- cyclododecasulfur (sulfur), (001) in-plane biaxial strain of -1.5%: r2SCAN+D3(BJ) electron band mass 0.88 m0
- MgO₂Zn (P3m1, no. 156), -3% [11-20] uniaxial strain: r²SCAN electron band mass 0.28 m0
- CBrN (Pmmn): HLE17 electron band mass 1.08 m0
- As₂BaHfO₈ (P-3m1, no. 164): HSE06 electron band mass 0.48 m0
- In3Ga5P5As3 (Pmm2): PBEsol electron band mass 0.05 m0
- CsAgCdSe2 (I-4m2): WC electron band mass 0.14 m0
- Cd₂HgS₄Zn (Pm, no. 6), (001) in-plane biaxial strain of +1.5%: PBEsol electron band mass 0.09 m0
- LaGaN2 (P3121), -1.2% uniaxial strain along [0001]: r²SCAN electron band mass 1.01 m0